First-principles data

Task: estimate the r²SCAN result for the (103) surface of CaCu2Al5 (Immm) (ending in Cu over 2 Al).
Answer: surface relaxation Δz of the outer Cu atoms (relative to the slab center, outward positive) -0.23 Å

Task: estimate the r²SCAN result for the (001) surface plane of monoclinic Ca₂Ir₂Si (C2/c) (terminated by a half layer of Si over Ca).
Answer: surface relaxation Δz of the outer Si atoms (relative to the slab center, outward positive) -0.26 Å

Q: What does r²SCAN give for the (10-11) surface plane of trigonal Ba₆NiPd (P-31c) (terminated by a half layer of Ni over Ba)?
A: The surface relaxation Δz of the outer Ni atoms (relative to the slab center, outward positive) is -1.44 Å.

Q: What does r²SCAN give for the (100) surface of Y2SiO5 (P21/c) (ending in O over YO)?
A: The surface relaxation Δz of the outer O atoms (relative to the slab center, outward positive) is -0.08 Å.